* rhombohedral ordered Sr1.5Ca0.5NCl [R-3m]: DFT (PBEsol) ΔHf -1.5 eV atom⁻¹
* tetragonal MgCu2GeSe4 [I-4]: SevenNet-l3i5 (machine-learned potential) ΔHf -0.5 eV atom⁻¹
* tetragonal Hf-Nb-Au compound HfNb2Au [P4/mmm]: PET-OMat-S (machine-learned potential) ΔHf 0.0 eV atom⁻¹
* rhombohedral MgCs2C2O6 [R-3m]: AM05 (remark: doubtful: it includes the strain energy of another functional's geometry) ΔHf -1.9 eV atom⁻¹